DFT results

r2SCAN run on Zr₂RuZn in P4/mmm finished: volume = 18 Å³ per atom